First-principles data

Compound, Case, Theory, Wiberg bond order from Ni to the ligand's sulfuryl O, Lowest Wiberg index between nickel and an aqua ligand, Largest Ni–O(water) Wiberg bond index
aqueous-phase [Ni(CH3O3S)(H2O)5]+, "octahedral, triplet, ligand bound by 1 sulfuryl O; ligand, in any protonation state: methanesulfonate", ωB97M-V/SMD//B3LYP-D4 with no outer waters, 0.17, 0.16, 0.17